Calculated properties

With r²SCAN+rVV10, we obtain for an unsupported (-111) nanosheet comprising 6 cationic layers of m-HfO2 (P21/c) (clean film with 1 Be on the Hf sublattice and 1 O vacancy per cell (A = 44 Å²), Be in the center layers) (remark: not checked against measurements) a solution energy (taking up wurtzite BeO and giving off monoclinic HfO2) of 3.384 eV per Be and an absolute value of the change in the vacuum potential jump on dopant incorporation of 0.38 eV.